Hf on Al's site in alpha-Al2O3 in R-3c (charge 0, spin 1/2, about C3 symmetry, nucleus: Al with 6 O at 1.86 to 2.00 Å, 2.78 Å from the atom with the most spin) was studied in r²SCAN on HSE06 geometries (remark: the isotropic part lacks core polarization), where its ²⁷Al isotropic hyperfine coupling constant equals -5.05 MHz and its b(²⁷Al) = (A∥ − A_iso)/2 equals 1.14 MHz.